DFT results

Task: estimate the HISS result for a Ge dangling bond (backed by two Ge and one O) near the interface of SiO2 on Ge(001) (0.6 Å into the Ge from interface 1, total charge 0, reaction: Ge• + H2O → Ge-OH + H) (remark: one path at one site in one model; the bonds that change differ from those named; the released atom ends up bonded, not free; an end point may not be fully relaxed; not checked against measurements).
Answer: E_TS relative to neutral DB + H2O(g) 1.14 eV and energy of the final state with respect to the neutral dangling bond plus free H2O 0.74 eV

Task: estimate the HSE06 hybrid DFT result for a Ge2O≡Si• center near the interface of HfO2/SiO2 with Si0.75Ge0.25(001) coherently strained to Si (0.4 Å into the Si0.75Ge0.25 from interface 4, the lower (001) face of Si0.75Ge0.25 against SiO2, total charge 0, reaction: Si• + H2O → Si-OH + H) (remark: one path at one site in one model; the released atom ends up bonded, not free; more than one step, with one saddle converged; not checked against measurements).
Answer: E_TS relative to neutral DB + H2O(g) 0.66 eV

Task: estimate the r2SCAN meta-GGA result for a silicon dangling bond with three oxygen back bonds near the interface between SiO2 and the polar surfaces of 4H-SiC (4.6 Å into the amorphous SiO2 from interface 1, the Si face, (0001), of 4H-SiC against SiO2, total charge 0, reaction: Si• + H2O → Si-OH + H) (remark: one path at one site in one model; a higher saddle may be missing; more than one step, with one saddle converged; not checked against measurements).
Answer: E_TS relative to neutral DB + H2O(g) 0.34 eV